amorphous Ta61Ge28Bi11 oxide by r²SCAN with HSE06's shift (remark: a learned potential made the glass) -> calculated Tauc gap 4.65 eV, refractive index at 633 nm 2.046